Calculated properties

compound & system & method & remark & thermodynamic charge transition level ε(+1/0) referenced to the SnO valence band maximum [eV] \\
\hline
O vacancy near the a-Al$_{2}$O$_{3}$/SnO(001) interface & 1.5 Å from interface 2 in a-Al$_{2}$O$_{3}$, coordinated by 3 Al & TASK & one site in one model; one charge is only metastable; the same calculation in HSE06 missed its lab check & -0.59 \\